Computed values

| formula | system | method | remark | log10 of the rate constant of crossing the barrier in s⁻¹ (from the adsorbed state, 100 °C) | log10 of the rate constant of crossing the barrier in s⁻¹ (from the adsorbed state, 200 °C) | log10 of the rate constant of crossing the barrier in s⁻¹ (from the adsorbed state, 300 °C) | log10 of the rate constant of crossing the barrier in s⁻¹ (from the adsorbed state, 400 °C) |
|---|---|---|---|---|---|---|---|
| OH-terminated α-cristobalite SiO₂(101) with 4.9 OH nm⁻² as single silanols | reaction Y-O-H* + Sn(NMe2)4 → Y-O-Sn(NMe2)3* + HNMe2 (next cycle's ligand exchange; following O-H* + YCp3 → O-Y(C5H5)2* + CpH and then O-Y(C5H5)2* + H2O → O-Y(C5H5)(OH)* + CpH and then O-Y(C5H5)(OH)* + H2O → O-Y(OH)2* + CpH; the grafted Y is bonded to three O and one OH of the surface), 1.63 nm² cell | transition-state theory on r2SCAN+rVV10 | this method missed its lab check on barriers; a barrierless path may exist; a surface group had already gained or lost an atom, unlike in the equation; the starting fragment isn't quite the equation's | 9.6 | 10.3 | 10.8 | 11.1 |